Simulation summary

Task: estimate the DFT-HSE06 result for N2 Y1 Zr1 in P4/mmm, no. 123 (remark: doubtful: it includes the strain energy of another functional's geometry).
Answer: formation energy -1.8 eV/atom

Q: What does DFT-r2SCAN give for MgCd3Ge2O8 in R-3m?
A: The density is 6.310 g/cm³, the mean distance to the nearest neighbour is 1.913 Å, the lattice constant a is 6.097 Å, the lattice constant c is 15.57 Å and the mean distance from the Ge site to its 4 nearest neighbours is 1.784 Å.

Task: estimate the DFT (LDA) result for Ga1 Sr1 Y1 in I4/mmm, no. 139 (remark: doubtful: it includes the strain energy of another functional's geometry).
Answer: formation energy -0.3 eV/atom

Q: What does PBEsol+SOC give for Al3 Fe1 Mn2 in P4/mmm, no. 123 ([001], [110] shear strain component = +4.5%)?
A: The net magnetic moment is 0.7 μB/atom.

Task: estimate the r²SCAN+D3(BJ) result for At4 Ca4 Cl1 F3 in I-42m, no. 121 (remark: doubtful).
Answer: hole mass (harmonic mean over directions) 0.766 m_e

Task: estimate the SevenNet-0 (machine-learned potential) result for Mg1 Mn4 Se2 Te3 in I-4m2, no. 119.
Answer: shear modulus (Hill average) 10.61 GPa, Young's modulus (Hill average) 29.42 GPa, elastic constant C11 64.55 GPa, elastic constant C12 28.13 GPa, elastic constant C13 37.82 GPa and elastic constant C33 50.61 GPa

Q: What does DFT-PBEsol give for Ag1 Ca1 Cd1 La1 in P4mm, no. 99?
A: The resistivity times mean free path, ρλ (mean over directions) is 15.39 10⁻¹⁶ Ω m², the resistivity times mean free path, ρλ (in the basal plane) is 12.20 10⁻¹⁶ Ω m², the resistivity times mean free path, ρλ (along c) is 32.33 10⁻¹⁶ Ω m², the Poisson's ratio (Hill average) is 0.305, the longitudinal speed of sound in a polycrystal is 3.341 km/s and the transverse speed of sound in a polycrystal is 1.770 km/s.

Task: estimate the r²SCAN0 result for F1 N1 Pb1 Sn1 Sr6 in F-43m, no. 216.
Answer: theoretical smallest direct gap 1.132 eV

Q: What does DFT-HSE06 give for Al2 Ti5 in C2/m, no. 12 (12 GPa)?
A: The density of states within about 0.2 eV of the Fermi level is 0.551 states/eV per atom.

Q: What does DD-PBE0 give for Al1 Ga2 In2 N5 in R-3m, no. 166?
A: The theoretical smallest direct gap is 2.400 eV.

Q: What does rMGGAC give for Cs1 Sb1 Zn1 in P-6m2, no. 187?
A: The theoretical band gap is 1.4 eV.

Task: estimate the DFT-HSE06 result for In1 Lu1 O1 S1 in Cmme, no. 67.
Answer: theoretical band gap 0.0 eV